Calculated properties

We ran rev-vdW-DF2 on the decomposition of surface-bound CH3CHCHCH2 to surface-bound CH2CHCHCH2 and hydrogen adatom on Ru(0001) (remark: not checked against measurements) and found that its reaction energy (each species adsorbed separately) is -0.45 eV.
We ran rev-vdW-DF2 on splitting of CH3NC(CH3)NC* into CH3CNCH3* + CN* on the mixed aluminum/nickel-terminated NiAl(110) surface (remark: not checked against measurements) and found that its reaction energy (each species adsorbed separately) is 0.10 eV.
We ran HSE06-D3(BJ)//r²SCAN+rVV10 with a ωB97M-V cluster correction on the reaction Br* + H* → HBr(g) (recombinative desorption) at the two atoms of one dimer (Ge-Br and Ge-H) on Ge(001)-(2×1):H surface, apart from the reacting sites (A = 2.56 nm² per surface cell) (remark: not checked against measurements) and found that its reaction energy (to the separated products) is 2.35 eV, its reaction energy (to the adsorbed products, before desorption) is 1.93 eV and its desorption energy of the gaseous product is 0.42 eV.
We ran rev-vdW-DF2//r²SCAN+rVV10 on the reaction SiH3* → SiH* + H2(g) (elimination from an adsorbed fragment; the group's H leaves with one of its own H atoms) at two bonded surface atoms (Ge-SiH3 and Ge-H) on otherwise hydrogen-terminated Si(110) surface (A = 1.25 nm² per surface cell) (remark: not checked against measurements) and found that its reaction energy (to the separated products) is 1.81 eV, its reaction energy (to the adsorbed products, before desorption) is 1.75 eV and its desorption energy of the gaseous product is 0.06 eV.
We ran optB88-vdW//rev-vdW-DF2 on the decomposition of surface-bound CHCHCHCHC to surface-bound CHCHCCHC and hydrogen adatom on Co(0001) (remark: not checked against measurements) and found that its reaction energy (each species adsorbed separately) is 0.15 eV.
We ran ωB97M-V//r²SCAN+rVV10 on the reaction N-H* + hexyne → N-(hexyne·H)* (hexyne = 3-hexyne) on AlN(0001) with 3/4 ML NH2 and 1/4 ML NH3 on the top-layer Al atoms (A = 1.00 nm² per cell) (remark: not checked against measurements; the polar slab has an unscreened field) and found that its reaction energy (from the separated reactants to the adsorbed products, with the surface annealed) is -0.33 eV.
We ran rev-vdW-DF2//r²SCAN+rVV10 on the reaction [C5H7O2]* + Ta(NMe2)5 → NMe2* + [C5H7O2]Ta(NMe2)4* (Ta(NMe2)5 = pentakis(dimethylamido)tantalum) at a full inhibitor layer of acetylacetone (enol) (bound by Hacac → C5H7O2* + ½ H2; 2.7 per nm²), less one molecule per cell, on bare Cu(111) (1.48 nm² cell) (remark: not checked against measurements; a product has no bond to the surface, and might desorb) and found that its reaction energy (from the separated reactants to the adsorbed products) is -1.69 eV.
We ran rev-vdW-DF2//r²SCAN+rVV10 on the etch step *Ga + *AsH + HF(g) + HF(g) → *Ga-F + *AsH-H + HF(g) (HF splitting its H-F bond over Ga and AsH, with a second HF as the proton's relay) on GaAs(110), with one OH on each top Ga and one H on each top As (surface area of 1.35 nm² per cell) (remark: not checked against measurements; an adsorbed atom ends beneath the surface; the surface is metastable, as it has a lower form) and found that its reaction energy (from the separated reactants to the separated products, at the best site found) is -0.12 eV.
When the reaction Si2H5* → SiH2* + SiH3* (decomposition of an adsorbed fragment; the group's SiH3 moves to a surface Si atom that is three or more bonds from its site, and its Si atom bonds to a surface Si atom that is bonded to its site) at neighbouring atoms of two dimers in one row (Si-Si2H5 and Si-H) on otherwise clean Si(001)-(2×1) surface (A = 2.36 nm² per surface cell) is calculated with RPBE//r²SCAN+rVV10 (remark: not checked against measurements; a bare dimer is flat rather than buckled in some state), the reaction energy is -0.57 eV.
When the surface step SiIOC(CH3)(CHC(CH3)(O))* → SiOC(CH3)(CHC(CH3)(O))* + I* on the Ni/Si-terminated NiSi(111) surface is calculated with rev-vdW-DF2 (remark: not checked against measurements; the surface itself rearranges), the reaction energy (each species adsorbed separately) is -0.38 eV.
When the etch step *WCl4 + *Cl → WCl5(g) (the W is an adatom, and takes Cl from the terrace) on Cl-covered W(110) (5.3 Cl atoms per nm² on the terrace) (surface area of 1.13 nm² per cell) is calculated with RPBE//r²SCAN+rVV10 (remark: not checked against measurements), the reaction energy (to the adsorbed products, before desorption) is 0.26 eV.
We ran HSE06-D3(BJ)//r²SCAN+rVV10 on the reaction MoO2Br2 → MoO2Br2* (in which the surface's Si-N bond parts) on a-Si3N4 with an areal density of 4.3 per nm² for NH2 and 4.3 per nm² for NH (A = 1.16 nm² per cell) (remark: not checked against measurements; its edge-sharing tetrahedra may be unusually reactive; one patch of a glass that a learned potential made; the slab has a lower form) and found that its reaction energy (from the separated reactants to the adsorbed products, with the surface annealed) is -1.63 eV.
When the surface reaction cyclo[CH(O)CHCHCHCHCH](ads) → cyclo[CCHCHCH(O)CHCH](ads) + H(ads) on Mo(110) is calculated with rev-vdW-DF2 (remark: not checked against measurements), the reaction energy (each species adsorbed separately) is 0.07 eV.
We ran HSE06-D3(BJ)//r²SCAN+rVV10 on the reaction Ru(tmm)(CO)3 → Ru(tmm)(CO)2* + CO (Ru(tmm)(CO)3 = tricarbonyl(trimethylenemethane)ruthenium) at a full inhibitor layer of ethanol (bound by EtOH + OH* → C2H5O* + H2O; 4.7 per nm²), less one molecule per cell, on amorphous Ta2O5 surface bearing 4.7 OH groups per nm² (A = 1.27 nm² per cell) (remark: not checked against measurements; one patch of a glass that a learned potential made; the slab has a lower form) and found that its reaction energy (from the separated reactants to the adsorbed products) is 1.21 eV and its reaction energy (from the separated reactants to the separated products) is 1.33 eV.
When the reaction AlCl3(g) → AlCl2* + Cl* (dissociative adsorption) at two neighbouring atoms of a step's edge (bare C and bare C) on H-covered 4H-SiC(0001) with bilayer steps, apart from the reacting sites (A = 2.62 nm² per surface cell) is calculated with ωB97M-V//r²SCAN+rVV10 (remark: not checked against measurements), the reaction energy (from the separated reactants to the product) is -2.18 eV.
We ran rev-vdW-DF2 on the reaction Ir(MeCp)(chd)* → Ir(MeCp)* + chd* on Ir(211) (chd: 1,3-cyclohexadiene) (remark: this method puts whole depositions too far uphill) and found that its reaction energy (each species adsorbed separately) is -1.46 eV.